Computed values

ZrCu5P in P4/mmm, #123 / HSE / bulk modulus 113 GPa
PbCdSe2 in R-3m, #166 / PET-MAD-S 1.6 (machine-learned potential) / bulk modulus 58 GPa
ZrTiPd in P4/mmm, #123 / GGA-PBEsol / bulk modulus 143 GPa
In2Al3Sb5 in Imm2 / GGA-PBEsol / bulk modulus 49 GPa